DFT (PBEsol) run on tetragonal ZnNiY2 (P4/mmm, no. 123) finished: bulk modulus B_0 = 79 GPa
HSE06 hybrid DFT run on Ni6SiS2 (I4mm), (100) surface, 5.2 Å film finished: work function Φ = 4.9 eV